Calculated properties

We ran r2SCAN+rVV10 on rev-vdW-DF2 geometries on an ordered monolayer of the aminosilane C6H17NSi (O-H* + R-SiMe2(NMe2) → O-SiMe2R* + HNMe2, R = ethyl) on SiO2(0001) (α-quartz, 9.7 geminal SiOH/nm²) (2.44 molecules per nm², 2 per cell) (remark: this kind of calculation missed its lab check; such changes were mostly too negative) and found that its surface-dipole contribution to the work function change on coating (vacuum-level step, no band bending) is -1.01 eV.
When an ordered monolayer of the carboxylic acid C13H10O2 (R-COOH → RCOO* + ½ H2, R = biphenyl-4-yl) on bare TiN(100) (3.74 molecules per nm², 1 per cell) is calculated with optB88-vdW on rev-vdW-DF2 geometries (remark: this kind of calculation missed its lab check; such changes were mostly too negative; noisy by about 0.05 eV), the change in work function after coating (Δφ) is -0.13 eV.
When an ordered monolayer of the amine C8H19N (R-NH2 → RNH2*, R = octyl) on unmodified copper (111) (3.64 molecules per nm², 1 per cell) is calculated with BEEF-vdW on rev-vdW-DF2 geometries (remark: this kind of calculation missed its lab check; such changes were mostly too negative), the change in work function after coating (Δφ) is -2.36 eV.
When an ordered monolayer of the sulfonic acid C12H26O3S (R-SO3H → RSO3* + ½ H2, R = dodecyl) on bare Mo(110) (3.58 molecules per nm², 1 per cell) is calculated with optB88-vdW on rev-vdW-DF2 geometries (remark: this kind of calculation missed its lab check; such changes were mostly too negative; noisy by about 0.05 eV), the change in work function after coating (Δφ) is -2.70 eV.
We ran BEEF-vdW on rev-vdW-DF2 geometries on an ordered monolayer of the carboxylic acid C9H18O2 (R-COOH → RCOO* + H*, R = octyl, H* on a surface anion) on bare monoclinic HfO2(001) (2.53 molecules per nm², 2 per cell) (remark: this kind of calculation missed its lab check; such changes were mostly too negative; includes a rearrangement of the surface) and found that its surface-dipole contribution to the work function change on coating (vacuum-level step, no band bending) is -1.55 eV.
We ran rev-vdW-DF2 on an ordered monolayer of the thiol C11H25NS (R-SH → RS* + ½ H2, R = 11-aminoundecyl) on bare Au(111) (5.49 molecules per nm², 2 per cell) (remark: this kind of calculation missed its lab check; without the metal adatoms that real thiolates bind; such changes were mostly too negative; without the herringbone reconstruction) and found that its change in work function after coating (Δφ) is -0.75 eV.
We ran BEEF-vdW on rev-vdW-DF2 geometries on an ordered monolayer of the alcohol C18H38O (R-OH → RO* + ½ H2, R = octadecyl) on unmodified ruthenium (0001) (4.54 molecules per nm², 2 per cell) (remark: this kind of calculation missed its lab check; such changes were mostly too negative) and found that its change in work function after coating (Δφ) is -1.67 eV.
We ran r2SCAN+rVV10 on rev-vdW-DF2 geometries on an ordered monolayer of the alcohol C4H10O (R-OH → RO* + H*, R = butyl, H* on a surface anion) on Al2O3(0001) (α phase, clean surface) (3.41 molecules per nm², 2 per cell) (remark: this kind of calculation missed its lab check; such changes were mostly too negative; protons moved, so the layer isn't quite the equation's product; a surface atom has sunk, which raises the work function, and another form may be as low) and found that its surface-dipole contribution to the work function change on coating (vacuum-level step, no band bending) is -0.26 eV.
We ran r2SCAN+rVV10 on rev-vdW-DF2 geometries on an ordered monolayer of the alkene C20H40 (Si-H* + R-CH=CH2 → Si-CH2CH2R*, R = octadecyl) on Si(100)-(2×1), with one H on each dimer atom (3.38 molecules per nm², 2 per cell) (remark: this kind of calculation missed its lab check; such changes were mostly too negative) and found that its surface-dipole contribution to the work function change on coating (vacuum-level step, no band bending) is -0.71 eV.
When an ordered monolayer of the thiol C8H18S (R-SH → RS* + H*, R = octyl, H* on a surface anion) on bare wurtzite ZnO(10-10) (4.47 molecules per nm², 3 per cell) is calculated with r2SCAN+rVV10 on rev-vdW-DF2 geometries (remark: this kind of calculation missed its lab check; such changes were mostly too negative), the surface-dipole contribution to the work function change on coating (vacuum-level step, no band bending) is -0.60 eV.
When an ordered monolayer of the phosphonic acid C2H7O3P (R-PO(OH)2 → RPO3H* + ½ H2, R = ethyl) on unmodified cobalt (0001) (3.81 molecules per nm², 1 per cell) is calculated with optB88-vdW on rev-vdW-DF2 geometries (remark: this kind of calculation missed its lab check; such changes were mostly too negative; noisy by about 0.05 eV), the change in work function after coating (Δφ) is -1.51 eV.
When an ordered monolayer of the phosphonic acid C18H39O3P (R-PO(OH)2 → RPO3H* + H*, R = octadecyl, H* on a surface anion) on clean (101) facet of anatase-phase TiO2 (5.17 molecules per nm², 2 per cell) is calculated with r2SCAN+rVV10 on rev-vdW-DF2 geometries (remark: this kind of calculation missed its lab check; such changes were mostly too negative; protons moved, so the layer isn't quite the equation's product), the surface-dipole contribution to the work function change on coating (vacuum-level step, no band bending) is -1.42 eV.